Simulation summary

compound, symmetry, functional, intensity reflection coefficient at 450 nm [%], intensity reflection coefficient at 550 nm [%], intensity reflection coefficient at 633 nm [%], intensity reflection coefficient at 650 nm [%]
Zr3Rh2Ir, No. 65, r2SCAN meta-GGA, 35, 37, 55, 56
BaGaSi, No. 194, r2SCAN meta-GGA, 35, 42, 38, 36
Zr2Pd3Al, No. 194, r2SCAN meta-GGA, 58, 56, 57, 59
NdAg2In, No. 225, r2SCAN meta-GGA, 47, 57, 55, 54